Calculations on Al2 Cu3 Zr1 (space group P6/mmm) with r2SCAN meta-GGA yield a mean Bader charge on zirconium atoms of 1.42 e, a mean Bader charge on copper atoms of -1.33 e and a mean Bader charge on aluminum atoms of 1.28 e.

Calculations on Na₂SiO₂(OH)₂·4H₂O (space group P1̄) with r2SCAN+rVV10 yield a mean Bader charge on sodium atoms of 0.89 e, a mean Bader charge on hydrogen atoms of 0.63 e, a mean Bader charge on silicon atoms of 3.30 e and a mean Bader charge on oxygen atoms of -1.43 e.

Calculations on EuFe2Al8 (space group Pbam) with r2SCAN meta-GGA yield a mean Bader charge on europium atoms of 1.14 e, a mean Bader charge on iron atoms of -4.05 e and a mean Bader charge on aluminum atoms of 0.87 e.

Calculations on LaIr2SnSb (space group P4/nmm) with r2SCAN meta-GGA yield a mean Bader charge on lanthanum atoms of 1.62 e, a mean Bader charge on iridium atoms of -1.21 e, a mean Bader charge on tin atoms of 0.49 e and a mean Bader charge on antimony atoms of 0.32 e.

Calculations on P2 S3 (space group Pmn2₁) with r2SCAN+rVV10 yield a mean Bader charge on phosphorus atoms of 0.88 e and a mean Bader charge on sulfur atoms of -0.59 e.

Calculations on PtSe2Cl2 (space group C2/m) with r2SCAN+rVV10 yield a mean Bader charge on platinum atoms of 0.46 e, a mean Bader charge on selenium atoms of 0.18 e and a mean Bader charge on chlorine atoms of -0.41 e.

With r2SCAN meta-GGA, we obtain for Ag3 S1 Se1 (space group P1̄) a mean Bader charge on silver atoms of 0.39 e, a mean Bader charge on selenium atoms of -0.50 e and a mean Bader charge on sulfur atoms of -0.67 e.

Calculations on TaRhCu (space group Ama2) with r2SCAN meta-GGA yield a mean Bader charge on tantalum atoms of 1.36 e, a mean Bader charge on rhodium atoms of -1.02 e and a mean Bader charge on copper atoms of -0.35 e.

With r2SCAN meta-GGA, we obtain for Cu5 Ir5 La2 (space group Pmmm) a mean Bader charge on lanthanum atoms of 1.67 e, a mean Bader charge on iridium atoms of -0.71 e and a mean Bader charge on copper atoms of 0.04 e.

Calculations on Ag6 Sc1 Zn8 (space group R3̄) with r2SCAN meta-GGA yield a mean Bader charge on scandium atoms of 1.58 e, a mean Bader charge on silver atoms of -0.30 e and a mean Bader charge on zinc atoms of 0.03 e.

With r2SCAN meta-GGA, we obtain for F11 Hf2 Sn1 (space group Ibam) a mean Bader charge on hafnium atoms of 2.95 e, a mean Bader charge on tin atoms of 2.35 e and a mean Bader charge on fluorine atoms of -0.75 e.

With r2SCAN meta-GGA, we obtain for Hf2 Si2 V1 (space group P4/mbm) a mean Bader charge on hafnium atoms of 1.35 e, a mean Bader charge on vanadium atoms of 0.55 e and a mean Bader charge on silicon atoms of -1.62 e.

Calculations on WMoO6 (space group P21/c) with r2SCAN meta-GGA yield a mean Bader charge on tungsten atoms of 3.22 e, a mean Bader charge on molybdenum atoms of 2.97 e and a mean Bader charge on oxygen atoms of -1.03 e.

Calculations on In2 Mg1 Pd4 Y1 (space group R3̄m) with r2SCAN meta-GGA yield a mean Bader charge on yttrium atoms of 1.72 e, a mean Bader charge on magnesium atoms of 1.61 e, a mean Bader charge on palladium atoms of -0.99 e and a mean Bader charge on indium atoms of 0.32 e.

With r2SCAN meta-GGA, we obtain for Sc2CHF (space group P3m1) a mean Bader charge on scandium atoms of 1.84 e, a mean Bader charge on carbon atoms of -2.13 e, a mean Bader charge on hydrogen atoms of -0.68 e and a mean Bader charge on fluorine atoms of -0.87 e.

With r2SCAN+U, we obtain for Ag1 Cu1 F6 Pd1 (space group P4₂nm) a mean Bader charge on silver atoms of 1.11 e, a mean Bader charge on copper atoms of 1.45 e, a mean Bader charge on palladium atoms of 1.47 e and a mean Bader charge on fluorine atoms of -0.67 e.

With r2SCAN+U, we obtain for As3 Fe1 O9 (space group Cc) a mean Bader charge on iron atoms of 2.07 e, a mean Bader charge on arsenic atoms of 2.88 e and a mean Bader charge on oxygen atoms of -1.19 e.

With r2SCAN meta-GGA, we obtain for Au5 N2 Sr12 (space group C2/m) a mean Bader charge on strontium atoms of 1.23 e, a mean Bader charge on gold atoms of -2.14 e and a mean Bader charge on nitrogen atoms of -2.06 e.

With r2SCAN meta-GGA, we obtain for As1 Ca1 Ni4 P2 (space group P4/mmm) a mean Bader charge on calcium atoms of 1.38 e, a mean Bader charge on nickel atoms of 0.07 e, a mean Bader charge on arsenic atoms of -0.33 e and a mean Bader charge on phosphorus atoms of -0.67 e.

With r2SCAN+rVV10, we obtain for rock-salt PbPo a mean Bader charge on lead atoms of 0.62 e and a mean Bader charge on polonium atoms of -0.62 e.

With r2SCAN meta-GGA, we obtain for YNi4ZnGa2 (space group R-3m) a mean Bader charge on yttrium atoms of 1.70 e, a mean Bader charge on nickel atoms of -0.54 e, a mean Bader charge on zinc atoms of 0.24 e and a mean Bader charge on gallium atoms of 0.11 e.

Calculations on B7 Nb3 Ni1 (space group Cmcm) with r2SCAN meta-GGA yield a mean Bader charge on niobium atoms of 1.45 e, a mean Bader charge on nickel atoms of 0.20 e and a mean Bader charge on boron atoms of -0.65 e.

With r2SCAN meta-GGA, we obtain for As1 B2 Mg2 Rh5 (space group P4/mbm) a mean Bader charge on magnesium atoms of 1.64 e, a mean Bader charge on rhodium atoms of -0.62 e, a mean Bader charge on boron atoms of -0.06 e and a mean Bader charge on arsenic atoms of -0.08 e.

Calculations on V3O2F6 (space group P-1) with r2SCAN+U yield a mean Bader charge on vanadium atoms of 2.15 e, a mean Bader charge on oxygen atoms of -1.06 e and a mean Bader charge on fluorine atoms of -0.72 e.

With r2SCAN meta-GGA, we obtain for KTlF2 (space group P21/m) a mean Bader charge on potassium atoms of 0.88 e, a mean Bader charge on thallium atoms of 0.80 e and a mean Bader charge on fluorine atoms of -0.84 e.

Calculations on Al3 Hf12 Ti1 (space group P4/mmm) with r2SCAN meta-GGA yield a mean Bader charge on hafnium atoms of 0.19 e, a mean Bader charge on titanium atoms of 0.63 e and a mean Bader charge on aluminum atoms of -0.96 e.

With r2SCAN meta-GGA, we obtain for Au1 Cr1 Ga2 Rh4 (space group P4/mmm) a mean Bader charge on chromium atoms of 1.03 e, a mean Bader charge on rhodium atoms of -0.45 e, a mean Bader charge on gold atoms of -0.42 e and a mean Bader charge on gallium atoms of 0.60 e.

Calculations on Zr4Mn3Ir (space group P2/m) with r2SCAN meta-GGA yield a mean Bader charge on zirconium atoms of 1.07 e, a mean Bader charge on manganese atoms of -0.73 e and a mean Bader charge on iridium atoms of -2.09 e.

Calculations on K2Ca2(SO4)3 (space group P213) with r2SCAN meta-GGA yield a mean Bader charge on potassium atoms of 0.91 e, a mean Bader charge on calcium atoms of 1.69 e, a mean Bader charge on sulfur atoms of 4.10 e and a mean Bader charge on oxygen atoms of -1.46 e.

Calculations on Ca5 O12 S1 Si2 (space group Pnma) with r2SCAN meta-GGA yield a mean Bader charge on calcium atoms of 1.63 e, a mean Bader charge on silicon atoms of 3.30 e, a mean Bader charge on sulfur atoms of 4.09 e and a mean Bader charge on oxygen atoms of -1.57 e.

Calculations on Ba2 Mg1 Zn1 (space group Fm3̄m) with r2SCAN meta-GGA yield a mean Bader charge on barium atoms of 0.96 e, a mean Bader charge on magnesium atoms of -0.77 e and a mean Bader charge on zinc atoms of -1.14 e.

With r2SCAN meta-GGA, we obtain for Mn1 Pt3 Ti2 (space group P4/mmm) a mean Bader charge on titanium atoms of 1.43 e, a mean Bader charge on manganese atoms of 0.90 e and a mean Bader charge on platinum atoms of -1.26 e.